Computed values

formula; symmetry; theory; remark; formation energy [eV per atom]
Ga2Al2PSb2As; C2; HSE06 hybrid DFT; -; -0.4
BaSnF6; Fm-3m; DFT-LDA; -; -3.3
BaSrPtI; P2₁/m, monoclinic; HSE06 hybrid DFT; -; -1.3
ZnCdTe2; Pmc21; PET-OMAD-S (machine-learned potential); -; -0.4
Ag₂GaBSe₄; I4̄, tetragonal; HSE06 hybrid DFT; -; -0.4
CsSn₄Bi₃; P4/mmm, tetragonal; DFT (PBEsol); -; -0.1
RbFeTe₂; C2/c, monoclinic; DFT-LDA; doubtful: it includes the strain energy of another functional's geometry; -0.3
PdAu₂In₄; R3̄m, rhombohedral; DFT (PBEsol); -; -0.3
V₂Te; P4/nmm, tetragonal; PET-OMAD-S (machine-learned potential); doubtful: it includes the strain energy of another functional's geometry; -0.2
Ba2ZnAsP; Ima2; MS1; -; -1.0
Mg₂LuAg; F4̄3m, cubic; r2SCAN meta-GGA; -; -0.1
MgGe₂; R3̄m, rhombohedral; r2SCAN meta-GGA; -; 0.0
TiSn₃S₈; R3̄m, rhombohedral; PET-MAD-S 1.6 (machine-learned potential); -; -0.8
VRuAs; F-43m; DFT (PBEsol); -; -0.3
Sn4S6TeSe; Cm; rVV10; -; -0.4
LaScCS; R3m, rhombohedral; optB88-vdW; doubtful: it includes the strain energy of another functional's geometry; -1.3